cubic perovskite MgKH3 by r2SCAN meta-GGA -> nearest-neighbour Mg–H distance 2.00 Å, nearest-neighbour K–H distance 2.82 Å
Si7C (P-43m) by r2SCAN meta-GGA -> nearest-neighbour Si–C distance 2.01 Å, shortest Si–Si distance 2.32 Å
CrZn3N4 (Pmn21) by r2SCAN meta-GGA -> nearest-neighbour Cr–N distance 1.72 Å, nearest-neighbour Zn–N distance 2.01 Å
Zr3N2 (Immm) by r2SCAN meta-GGA -> nearest-neighbour Zr–N distance 2.25 Å
Nb3Bi5O15 (Pnc2) by r2SCAN+rVV10 -> nearest-neighbour Nb–O distance 1.77 Å, nearest-neighbour Bi–O distance 2.11 Å
CuLuS2 (P3m1) by r2SCAN meta-GGA -> nearest-neighbour Cu–S distance 2.28 Å, nearest-neighbour Lu–S distance 2.62 Å
Ge3Sb2O9 (P63/m) by r2SCAN+rVV10 -> nearest-neighbour Ge–O distance 1.73 Å, nearest-neighbour Sb–O distance 2.00 Å
CoBaSiO4 (P63) by r2SCAN+U -> nearest-neighbour Si–O distance 1.63 Å, nearest-neighbour Co–O distance 1.96 Å, nearest-neighbour Ba–O distance 2.70 Å
cubic perovskite MnKF3 by r2SCAN+U -> nearest-neighbour Mn–F distance 2.10 Å, nearest-neighbour K–F distance 2.97 Å
CoCsCl3 (P63/mmc) by r2SCAN+U+rVV10 -> nearest-neighbour Co–Cl distance 2.46 Å, nearest-neighbour Cs–Cl distance 3.58 Å
GaTi4N2 (Cmcm) by r2SCAN meta-GGA -> nearest-neighbour Ti–N distance 2.07 Å, nearest-neighbour Ti–Ga distance 2.55 Å
NaCo(SO4)F·2H2O (P21/m) by r2SCAN+U -> nearest-neighbour H–O distance 0.98 Å, nearest-neighbour S–O distance 1.46 Å, nearest-neighbour Co–F distance 2.01 Å, nearest-neighbour Na–F distance 2.22 Å